{"compound": "Pb2Pd", "space_group": "I4/mcm, #140", "system": "-1% biaxial strain in the (001) plane", "method": "DFT (PBEsol)", "density of states within about 0.2 eV of the Fermi level [states/eV per atom]": 0.486, "energy relative to the unstrained cell [meV/atom]": 1.866, "mean in-plane stress, positive in tension [GPa]": -1.290}